formula; space group; case; functional; remark; result
MgCuGe; P4/nmm; (001)-oriented surface; RPBE; -; "activation barrier Ea for dissociating gaseous H2 on the surface, calculated with the RPBE functional 1.10 eV; RPBE transition-state energy for H2 dissociation 1.10 eV; RPBE dissociative adsorption energy of H2 (adjacent fragments) 0.65 eV"
YPd2Ge2; I4/mmm; (103)-oriented surface; RPBE; on (103), nearest to Ge; "activation barrier Ea for dissociating gaseous H2 on the surface, calculated with the RPBE functional 0.68 eV; RPBE energy barrier for H2 dissociation from the molecularly adsorbed state 0.76 eV; RPBE transition-state energy for H2 dissociation 0.68 eV; RPBE dissociative adsorption energy of H2 (adjacent fragments) 0.22 eV"